Computed values

underdense amorphous InGaZnO4 of density 5.53 g/cm³, O atom (bonded to 2 In and 2 Ga; to 1 In and 2 Ga without the defect; 2.77 Å from the defect) at interstitial H (charge -1; as H on metal; nearest metals Ga at 1.7 Å, Zn at 1.8 Å, Zn at 2.1 Å, Zn at 3.3 Å and Ga at 3.7 Å)
functional: LAK on r²SCAN geometries
remark: such values missed their lab check; a learned potential made the glass; usually not the lowest form at this charge; includes a lasting rearrangement of the glass; the sign means little, as η is near 1
C_Q(¹⁷O): -2.70 MHz